First-principles data

Q: What does r2SCAN give for the (110) facet of Pb₃Sn₂S₄Se (I4mm) (11.7 Å thick film)?
A: The ionization potential (IP) is 4.04 eV.

Task: estimate the r2SCAN result for a (10-10) film of BaSr (about 11 Å thick).
Answer: N(E) within ~0.2 eV of EF 1.656 states/eV per atom

Task: estimate the AM05 result for Pd substituting for Pt (site 2 of 4) in Ca2HfPt7P3 (F222) (1 in 14) (remark: doubtful: it includes the strain energy of another functional's geometry).
Answer: energy of substitution 0.23 eV

Q: What does HSE06 give for the (001) facet of thallium(I) astatide (Fm-3m) (14.0 Å thick film)?
A: The ionization potential (IP) is 5.54 eV.

Task: estimate the optPBE-vdW result for a (100)-oriented film of IrZn₈ (film thickness ~8 Å, {110}-oriented with respect to the parent cubic axes, Ag in place of the outermost Zn).
Answer: WF 4.45 eV

Q: What does HSE06 give for the (001) facet of CaCo₄In₆ (I-42m) (9.5 Å thick film)?
A: The N(E) within ~0.2 eV of EF is 0.370 states/eV per atom and the maximum local spin moment is 1.853 μ_B.

Q: What does r2SCAN give for SnGe₆Si (Cm)?
A: The N(E) within ~0.4 eV of EF is 0.044 states/eV per atom.

Q: What does r2SCAN give for zinc carbodiimide (R-3m) (remark: doubtful)?
A: The harmonic average of the effective mass of holes over crystal directions is 0.877 mₑ.

Task: estimate the SevenNet-l3i5 (machine-learned potential) result for Ti₃Co₂Cu₃ (P-62m) (remark: doubtful: it relaxed to a cell whose proportions differ from the given one's by over 8%).
Answer: lowest q = 0 optical phonon frequency ν_opt (minus sign if imaginary) 96.19 cm⁻¹

Task: estimate the r2SCAN+rVV10 result for the (11-20) facet of Sc₄NiCu₂Ga (R-3m) (9.1 Å thick film).
Answer: WF 3.69 eV

Task: estimate the SCAN result for Al₅P₂As₂Sb (Cm).
Answer: harmonic average of the effective mass of holes over crystal directions 0.357 mₑ

Q: What does r2SCAN give for the (110) facet of FeRh₅Ga₄ (P4/mmm) (4.2 Å thick film)?
A: The WF is 4.75 eV.